Compound  Symmetry  Method  Formation energy [eV per atom]
NaLi2VF6  R3, no. 146  r²SCAN+U  -3.16
La7CuBr12  R-3, no. 148  r²SCAN+rVV10  -1.84
Zr4Bi2AsP  P-3m1  DFT-r2SCAN  -1.04
Tl3WO3F3  R3, no. 146  DFT-r2SCAN  -2.08
SrAcAgS3  Cmcm  r²SCAN+rVV10  -1.88
Au5In6  C2/m  DFT-r2SCAN  -0.19
PaCo2Ir  P4/mmm, no. 123  DFT-r2SCAN  -0.41
Eu3Bi4S9  Pnma, no. 62  r²SCAN+rVV10  -1.20
Mn2ScO4  Imma, no. 74  r²SCAN+U  -2.69
aragonite-type AmBO3  -  DFT-r2SCAN  -3.02
NiCu5Al2  Pbam  DFT-r2SCAN  -0.23
Ca5Al2Sn5  C2/m, no. 12  DFT-r2SCAN  -0.55
Ba5Si2N6  C2/c, no. 15  DFT-r2SCAN  -1.08
ThPa3O8  R-3m, no. 166  DFT-r2SCAN  -3.91
Cs2Cu(CO3)2  Fdd2  DFT-r2SCAN  -1.59
Sc3RuCu2  P4/mmm, no. 123  DFT-r2SCAN  -0.42